Calculated properties

Crystal, Symmetry, Method, Refractive index at λ = 589 nm from the Bethe–Salpeter equation
ZnLu₂O₄, Fd3̄m, HSE06+BSE, 2.044